Computed values

When a surface Zn atom (bonded to 3 O, and to Cl of the adsorbate; 1.7 Å below the adsorbate-free surface's top heavy atom) beside reacted BCl3 (split into BCl2 (on O and Zn) and Cl (on Ga)) on clean a-InGaZnO4 slab (adsorbate coverage of 0.86 per nm²) is calculated with PBEsol ΔSCF on r2SCAN+rVV10 geometries (remark: its lab check passed, but had no case like this; one small patch, and a learned potential made the glass; its calibration, in a metal, may not carry over; other products may be lower), the binding energy Eb of the zinc 2p3/2 level with respect to the vacuum level of the surface without adsorbates (calibrated to one measured line) is 1027.51 eV. When a surface Zn atom (bonded to 3 O and 2 F; 1.1 Å below the surface's top heavy atom; one of 6 alike) of fluorinated wurtzite ZnO(0001), with 5.6 bridging F per nm² is calculated with HSE06 ΔSCF on r2SCAN+rVV10 geometries (remark: its lab check passed, but had no case like this; the slab has an unscreened polarization field; its calibration, in a metal, may not carry over), the Zn 2p3/2 photoelectron peak position on a vacuum-referenced binding-energy scale calibrated with one experimental line is 1027.36 eV. We ran r2SCAN ΔSCF on r2SCAN+rVV10 geometries on a Zn atom (in C2H5Zn; bonded to C, and to 3 Mo of the surface) of reacted ZnEt2 (split into C2H5Zn (on Mo) and C2H5 (on Mo)) on O-covered Mo(110) (0.50 ML, threefold sites, 2×1) (adsorbate coverage of 0.89 per nm²) (remark: its lab check passed, but had no case like this; its calibration, in a metal, may not carry over; other products may be lower) and found that its Zn 2p3/2 binding energy (referenced to the Fermi level, calibrated to one measured line) is 1021.39 eV. When a Zn atom (bonded to 2 C, and to 2 Si and Ni of the surface) of intact adsorbed ZnMe2 on bare NiSi(010), in the setting Pnma, whose b is the shortest axis (coverage 0.89 per nm²) is calculated with PBEsol ΔSCF on r2SCAN+rVV10 geometries (remark: its lab check passed, but had no case like this; the thin slab distorts; the surface is metastable, as it has a lower form; its calibration, in a metal, may not carry over; at best metastable, as a reacted form is lower), the Zn 2p3/2 binding energy (referenced to the Fermi level, calibrated to one measured line) is 1021.17 eV.